DFT results

triclinic calcium silver fluoride (Ca2Ag5F12) (P-1); DFT (r2SCAN); Vzz at the Ca nucleus: 1.91 ×10²¹ V/m²; electric field gradient asymmetry η at the calcium nucleus: 0.92; magnitude of e²qQ/h at the Ca site: 1.89 MHz; highest zero-field quadrupole resonance frequency of the Ca nuclei: 0.368 MHz
hexagonal intermetallic BaCu3Zn2 (P6/mmm); DFT (r2SCAN); Vzz at the Ba nucleus: 15.7 ×10²¹ V/m²; electric field gradient asymmetry η at the barium nucleus: 0.00; magnitude of e²qQ/h at the Ba site: 89.6 MHz; highest zero-field quadrupole resonance frequency of the Ba nuclei: 44.8 MHz; Vzz at the Cu nucleus: 4.30 ×10²¹ V/m²; electric field gradient asymmetry η at the copper nucleus: 0.02